First-principles data

Compound; Symmetry; Case; Functional; Electron affinity [eV]; measured
BN; Fmm2; sheet, 2 layers; WC; 1.85; BN (cubic, F-43m): electron affinity -0.3 eV
InGa₂Al₂P₅; Imm2; (100) slab, 7.8 Å thin film; SCAN; 4.21; -
HgZnSSe; P3m1; (11-20) slab, 4.0 Å thin film; DFT-PBEsol; 3.81; -
rock-salt LiCl; Fm-3m; (110) surface, 3.6 Å film; HSE06@PBE; 1.56; -